DFT results

Within SevenNet-l3i5 (machine-learned potential), SrCa2N2 (space group P-3m1) is found to have a formation energy of -0.69 eV per atom.
SrPtAl (space group P-62m) was studied in HSE06, where its density of states within about 0.2 eV of the Fermi level equals 0.366 states/eV per atom, its shear modulus (Hill average) equals 14.95 GPa, its Young's modulus (Hill average) equals 42.01 GPa, its elastic constant C11 equals 77.14 GPa, its elastic constant C12 equals 72.86 GPa and its elastic constant C13 equals 59.73 GPa.
Within PBEsol, ordered Al0.75In0.25P0.25As0.25Sb0.5 (space group Cm) is found to have a formation energy of -0.22 eV per atom.
Within PBEsol+U, BaZnOS (space group P63mc) is found to have a lowest optical phonon at the zone centre (negative if imaginary) of 49.76 cm⁻¹, a mean electronic relative permittivity of 5.048, a long-wavelength refractive index (mean over directions) of 2.247 and a birefringence (extraordinary less ordinary index) of -0.226.
ordered In0.5Al0.25Ga0.25P0.5Sb0.5 (space group Pm) was studied in PET-OMat-S (machine-learned potential), where its lowest optical phonon at the zone centre (negative if imaginary) equals 46.45 cm⁻¹.
Within HSE06, CaNiC2 (space group Amm2) is found to have a formation energy of -0.22 eV per atom.
Mo3Rh (space group Immm) was studied in r2SCAN+SOC, where its formation energy equals 0.10 eV per atom.
GaPV2O8 (space group C2/m) was studied in HSE06, where its volume equals 10.9 Å³ per atom.
Si2GeO6 (space group Cm) was studied in HSE06, where its computed band gap equals 6.42 eV.
Within PBEsol, Nb2FePtSn2 (space group I-42d) (-1.5% biaxial strain in the (100) plane) is found to have a computed smallest direct gap of 0.600 eV.
Within r²SCAN, TaMoCo2 (space group Cmmm) is found to have a density of states within about 0.2 eV of the Fermi level of 0.879 states/eV per atom, a mean Fermi velocity of 4.233 10⁵ m/s, a Drude plasma energy (mean over directions) of 6.366 eV and a resistivity times mean free path, ρλ (mean over directions) of 6.261 10⁻¹⁶ Ω m².
Rb2TeBr3Cl3 (space group Cm) was studied in SevenNet-l3i5 (machine-learned potential), where its highest zone-centre vibration of the computed cell equals 244.2 cm⁻¹ and its energy of mixing from Rb2TeBr6 and Rb2TeCl6 in the I4/m structure equals 1.144 meV/atom.
Nb2FeMn (space group Fm-3m) was studied in LDA (remark: without LO-TO splitting), where its highest zone-center phonon frequency equals 240 cm⁻¹.
Within optB88-vdW, InSbSe4 (space group C2/m) is found to have a bulk modulus of 43 GPa.
WSeCl4 (space group P-1) (on the lattice of WSCl4) was studied in r2SCAN+D3(BJ), where its computed band gap equals 1.59 eV.
Within HSE06, zinc-blende CdS (space group F-43m) (+3% biaxial strain in the (111) plane) is found to have a computed smallest direct gap of 1.832 eV. Measurements on unstrained CdS (sphalerite, F-43m) find a band gap of 2.4 eV.
Within r²SCAN, orthorhombic BaSi2 (+1.6% biaxial strain in the (010) plane) is found to have an energy relative to the unstrained cell of 2.777 meV/atom and a mean in-plane stress, positive in tension of 0.902 GPa.
Within AM05, Cd2Hg4SeS5 (space group Cm) (remark: doubtful: the gap is so narrow that the bands may be inverted) is found to have a hole mass (harmonic mean over directions) of 0.117 m_e.
Within HISS, PbGe2Si2 (space group R3m) (on the lattice of SnGe2Si2) (remark: doubtful) is found to have a computed smallest direct gap of 0.346 eV.
Ti2PtPd3 (space group Pmm2) was studied in r²SCAN (remark: doubtful: it relaxed to a cell whose proportions differ from the given one's by over 8%), where its computed band gap equals 0.00 eV.
Within GFN1-xTB (tight binding), WSe3 (space group Im-3) (-3% biaxial strain in the (001) plane, other dimensions held) (remark: without LO-TO splitting) is found to have a highest zone-center phonon frequency of 332 cm⁻¹.
ordered Cd0.8Hg0.2Se0.2Te0.8 (space group I-4) was studied in HSE06, where its computed smallest direct gap equals 1.142 eV.
Ag8TeF6 (space group R-3) was studied in PBEsol, where its elastic constant C33 equals 135.1 GPa, its elastic constant C44 equals 21.69 GPa, its Poisson's ratio (Hill average) equals 0.397, its longitudinal speed of sound in a polycrystal equals 3.046 km/s, its transverse speed of sound in a polycrystal equals 1.259 km/s and its elastic Debye temperature equals 170.3 K.
Within PET-OMat-S (machine-learned potential), Mg2Si (space group Fm-3m) (+1% uniaxial strain along [111]) is found to have an energy relative to the unstrained cell of 0.717 meV/atom and a uniaxial stress, positive in tension of 1.062 GPa.